A free-standing 2D crystal of SnHfO3 (R-3) (1-layer-thick film) was studied in DFT-LDA, where its calculated band gap Eg equals 3.4 eV.

Within AM05, a ζ-Fe2N-type tungsten hemicarbide(001) slab (10.4 Å thick) (remark: doubtful: it includes the strain energy of another functional's geometry) is found to have a surface energy σ of 3.9 J/m².